First-principles data

Calculations on the Tc_Si defect in β-silicon nitride (spin-1/2 center with charge +2, near-Cs symmetry) with DD-PBE0 on HSE06 geometries yield a sum of N atomic spin populations of 0.26 electrons, a sum of Si atomic spin populations of 0.06 electrons and a sum of Tc atomic spin populations of 0.69 electrons.